Simulation summary

Formula & System & Method & Remark & C_Q(¹⁷O) [MHz] & Asymmetry parameter of the nuclear quadrupole interaction \\
\hline
gallium zinc oxide (amorphous, 5 Ga per 1 Zn) & O atom (bonded to 2 Ga and 2 Zn at 1.85 to 2.38 Å), defect-free, melt-quenched sample 2 & DFT-r2SCAN & such values missed their lab check; a learned potential made the glass & -4.60 & 0.21 \\